HSE gives a vanadium-for-gallium substitution in gallium aluminum phosphide (Ga3AlP4) (P-43m, cubic) (chemically ordered alloy) a minimum V–P interatomic distance in charge state -1 of 2.41 Å and a magnitude of the V displacement from its lattice site for defect charge -1 of 0.13 Å.